Computed values

Formula  Symmetry  Theory  Hole effective mass (harmonic mean over directions) [m_0]
LaScAg2Cd2P4  P3m1  DFT (r2SCAN)  0.227